hydroxylated wz-ZnO(0001) (5.6 μ-OH nm⁻²), C atom (in C6H18HfN3; bonded to 3 H and N; one of 6 alike) of the adsorbed product of the step O-H* + Hf(NMe2)4 → O-Hf(NMe2)3* + HNMe2, coverage 0.92 per nm² | r2SCAN on r2SCAN+rVV10 geometries (remark: the slab has an unscreened polarization field; the product may have lower forms) | net Bader charge of the carbon atom in the ground state 0.37 e | Q_Bader of C (final state, incl. core-hole charge) -0.72 e | Bader electrons gained by the adsorbate upon core-hole creation (overestimates the charge transfer) 0.19 | initial-state ΔBE(C 1s) range across like atoms (max − min) 0.41 eV